Computed values

We ran r2SCAN on Sc2Pd8Te in P4/mmm and found that its density of states at the Fermi level is 0.27 per eV per atom.
We ran r2SCAN on Lu3Ru2Ge3 in Cmcm and found that its density of states at the Fermi level is 0.33 per eV per atom.
When orthorhombic Fe<sub>13</sub>Mn<sub>3</sub> in Amm2, #38 is calculated with r2SCAN, the density of states at the Fermi level is 0.73 per eV per atom.
We ran r2SCAN on hexagonal Ca<sub>3</sub>InO in P6<sub>3</sub>/mmc, #194 and found that its density of states at the Fermi level is 0.35 per eV per atom.
When orthorhombic AuGe<sub>2</sub>P<sub>4</sub>Si in Fmm2, #42 is calculated with r2SCAN, the density of states at the Fermi level is 0.18 per eV per atom.
We ran r2SCAN on hexagonal AlLaMnNi<sub>3</sub> in P-6m2, #187 and found that its density of states at the Fermi level is 0.55 per eV per atom.
When orthorhombic CoMg<sub>2</sub>Zn in Imm2, #44 is calculated with r2SCAN, the density of states at the Fermi level is 0.30 per eV per atom.
When monoclinic BBr<sub>4</sub>Dy<sub>4</sub>I in C2/m, #12 is calculated with r²SCAN+rVV10, the density of states at the Fermi level is 0.38 per eV per atom.
We ran r2SCAN on tetragonal MnNi<sub>3</sub>P<sub>4</sub>Y<sub>2</sub> in P-4m2, #115 and found that its density of states at the Fermi level is 0.32 per eV per atom.
We ran r²SCAN+rVV10 on Y8InSe4 in I4/m and found that its density of states at the Fermi level is 0.50 per eV per atom.
We ran r2SCAN on tetragonal Ag<sub>2</sub>CeSi<sub>2</sub> in I4/mmm, #139 and found that its density of states at the Fermi level is 0.28 per eV per atom.
When monoclinic Au<sub>4</sub>GaY in P2/m, #10 is calculated with r2SCAN, the density of states at the Fermi level is 0.35 per eV per atom.
When La5PdSn2 in Pbam is calculated with r2SCAN, the density of states at the Fermi level is 0.75 per eV per atom.
We ran r2SCAN on tetragonal Al<sub>4</sub>Au<sub>2</sub>CaSi in P4/nmm, #129 and found that its density of states at the Fermi level is 0.23 per eV per atom.
When rhombohedral N<sub>8</sub>Na<sub>4</sub>NpTa<sub>3</sub> in R-3m, #166 is calculated with r2SCAN, the density of states at the Fermi level is 0.17 per eV per atom.
We ran r2SCAN on triclinic Ni<sub>5</sub>Pt<sub>2</sub>Zn<sub>2</sub> in P-1, #2 and found that its density of states at the Fermi level is 0.76 per eV per atom.
When Ca4LaIn5 in P4/mmm is calculated with r2SCAN, the density of states at the Fermi level is 0.49 per eV per atom.
We ran r2SCAN on trigonal Hf<sub>2</sub>N<sub>3</sub>Sc in P-3m1, #164 and found that its density of states at the Fermi level is 0.24 per eV per atom.
When orthorhombic In<sub>3</sub>Sc<sub>3</sub>Zr<sub>2</sub> in Immm, #71 is calculated with r2SCAN, the density of states at the Fermi level is 0.65 per eV per atom.
When orthorhombic Ag<sub>9</sub>Sc<sub>3</sub>Zn<sub>2</sub> in Immm, #71 is calculated with r2SCAN, the density of states at the Fermi level is 0.60 per eV per atom.
When tetragonal InRh<sub>5</sub>Sc<sub>4</sub> in P4/mmm, #123 is calculated with r2SCAN, the density of states at the Fermi level is 0.22 per eV per atom.
When tetragonal AcIn<sub>2</sub>Mg<sub>2</sub> in I4/mmm, #139 is calculated with r2SCAN, the density of states at the Fermi level is 0.32 per eV per atom.
We ran r2SCAN on TmIrGe in Pnma and found that its density of states at the Fermi level is 0.29 per eV per atom.
We ran r2SCAN on Sr2Ir4Sn3Ge in P-4m2 and found that its density of states at the Fermi level is 0.46 per eV per atom.
We ran r2SCAN on monoclinic As<sub>4</sub>Hf<sub>2</sub>NiPd<sub>3</sub>Zr in Pm, #6 and found that its density of states at the Fermi level is 0.087 per eV per atom.
We ran r²SCAN+rVV10 on orthorhombic Sb<sub>3</sub>Y in Pmm2, #25 and found that its density of states at the Fermi level is 0.049 per eV per atom.
We ran r2SCAN on Mn2CoSb in Imm2 and found that its density of states at the Fermi level is 0.57 per eV per atom.
We ran r2SCAN on hexagonal C<sub>3</sub>Nb<sub>4</sub>S in P6<sub>3</sub>/mmc, #194 and found that its density of states at the Fermi level is 0.34 per eV per atom.
When cubic Mo<sub>2</sub>NbW in F-43m, #216 is calculated with r2SCAN, the density of states at the Fermi level is 0.47 per eV per atom.
We ran r2SCAN on monoclinic AgCu<sub>3</sub> in P2<sub>1</sub>/m, #11 and found that its density of states at the Fermi level is 0.28 per eV per atom.
We ran r2SCAN on cubic CuNiZn<sub>2</sub> in Fm-3m, #225 and found that its density of states at the Fermi level is 0.37 per eV per atom.
When tetragonal Ag<sub>4</sub>SnZn<sub>2</sub> in I4/mmm, #139 is calculated with r2SCAN, the density of states at the Fermi level is 0.29 per eV per atom.